As measured, Fe (Im-3m) has a mean surface energy of 2.1 J/m² (generally measured just below the melting point). The (111) surface of bcc Fe (Im-3m) (10.6 Å film) was studied in MACE-MPA-0 (machine-learned potential), where its surface energy per unit area equals 2.7 J m-2.

The (11-20) surface of AgAl (R-3m) (10.2 Å film) was studied in DFT (PBE) (remark: doubtful: it includes the strain energy of another functional's geometry), where its surface energy per unit area equals 0.8 J m-2.

The (100) surface of Ag2Na2OTe (#35) (slab thickness = 12.2 Å) was studied in SevenNet-0 (machine-learned potential), where its surface energy per unit area equals 0.1 J m-2.

The (11-20) surface of AlNbN2 (#166) (slab thickness = 7.2 Å) was studied in PET-MAD-S 1.6 (machine-learned potential), where its surface energy per unit area equals 2.9 J m-2.

The (10-10) surface of TiMoN2 (#164) (slab thickness = 9.9 Å) was studied in DFT (PBE), where its surface energy per unit area equals 1.8 J m-2.

The (010) surface of ordered In0.75Al0.25P (#8) (slab thickness = 6.2 Å) was studied in SevenNet-l3i5 (machine-learned potential), where its surface energy per unit area equals 0.7 J m-2.

The (11-20) surface of ZnSnN2 (#156) (slab thickness = 5.1 Å) was studied in DFT (PBEsol), where its surface energy per unit area equals 1.4 J m-2.

Within RPBE, the (100) surface of Pb6S5Se (C2/m) (12.8 Å film) (remark: doubtful: it includes the strain energy of another functional's geometry) is found to have a surface energy per unit area of 0.1 J m-2.